Calculated properties

- WCo₃In₂ [No. 123]: LAK (remark: doubtful: it includes the strain energy of another functional's geometry) energy of formation 0.49 eV per atom
- MnIn [P6/mmm], +2% uniaxial strain along [11-20], other dimensions held: MS1 density of states within about 0.2 eV of the Fermi level 0.550 states/eV per atom, spin polarisation near the Fermi level -46.84 %, largest spin moment on one atom 3.782 μB
- ε-Ag₃Sn [No. 59], -1% (001) biaxial strain: r²SCAN longest distance from Ag to its first shell of neighbours 3.075 Å, strain normal to the (001) plane 1.216 %
- BiSc₃Te₆ [No. 160]: LDA mean electron mass 0.62 electron masses
- In2Al2GaSb4As [Imm2]: GGA-PBEsol (remark: without LO-TO splitting) top optical phonon 311 cm⁻¹
- HfZr2Ir6Pt3 [C2/m]: SevenNet-0 (machine-learned potential) volume 16.0 Å³ per atom
- Cs₂MoOBr₅ [No. 107]: GGA-PBEsol (remark: without LO-TO splitting) top optical phonon 959 cm⁻¹
- HfZr₃Nb₂N₆ [No. 187]: PET-MAD-S 1.6 (machine-learned potential) bulk modulus 242 GPa
- Zn₃GeN [No. 221]: PET-MAD-S 1.6 (machine-learned potential) lowest optical phonon at the zone centre (negative if imaginary) -43.34 cm⁻¹
- Mg₂IrSi₂ [No. 127]: mBEEF density of states within about 0.2 eV of the Fermi level 0.141 states/eV per atom
- Rh₃CuIn₄ [No. 123]: MACE-MPA-0 (machine-learned potential) energy of formation -0.29 eV per atom
- Li₂MgZnN₂ [No. 160]: rMS-RPBEl volume 10.2 Å³ per atom
- Ag₄Hg₂Si₂Te₅Se₃ [No. 1]: MACE-MPA-0 (machine-learned potential) volume 30.5 Å³ per atom
- SrMg₂InSn [No. 107]: PET-OMAD-S (machine-learned potential) lowest optical phonon at the zone centre (negative if imaginary) 64.49 cm⁻¹
- La₄S₄TeSe [No. 12]: GGA-PBEsol elastic Debye temperature 185.5 K
- Y₂ZnGeN₄ [No. 82]: GGA-PBEsol hole mass (harmonic mean over directions) 2.037 m_e, shear modulus (Hill average) 33.74 GPa, Young's modulus (Hill average) 93.46 GPa, elastic constant C11 180.0 GPa, elastic constant C12 120.4 GPa